When Pt2Ge (I4/mmm) is calculated with DFT-r2SCAN, the phonon-limited resistivity at 300 K is 5.9 μΩ cm.
When Hf2V3Co (R-3m) is calculated with MACE-MPA-0 (machine-learned potential), the energy of formation is -0.16 eV/atom.
We ran DFT-PBEsol on C49 zirconium disilicide ((001)-plane biaxial strain: -1%) and found that its density of states within about 0.2 eV of the Fermi level is 0.209 states/eV per atom, its energy relative to the unstrained cell is 2.639 meV/atom and its mean in-plane stress, positive in tension is -2.628 GPa.
When ordered Hf0.5Ti0.5Se2 (P2/m) is calculated with rVV10, the volume is 24.1 Å³/atom.
When Y2CuGa (Fm-3m) is calculated with DFT (LDA) (remark: without LO-TO splitting), the top optical phonon is 168 cm-1.
We ran DFT-HSE06 on GaHf2C (R-3m) (-1.5% axial strain in the [11-20] direction) and found that its volume is 16.1 Å³/atom.
When AlGa2Mn3 (Cmmm) is calculated with PET-OMat-S (machine-learned potential), the shear modulus (Hill average) is 72.63 GPa, the Young's modulus (Hill average) is 179.7 GPa, the Poisson's ratio (Hill average) is 0.237, the longitudinal speed of sound in a polycrystal is 5.527 km/s, the transverse speed of sound in a polycrystal is 3.246 km/s and the elastic Debye temperature is 452.1 K.
When Sr3Na3AsSb2 (P-62m) (in the unit cell of Na3Ba3AsSb2) is calculated with DFT-r2SCAN (remark: without LO-TO splitting), the top optical phonon is 176 cm-1.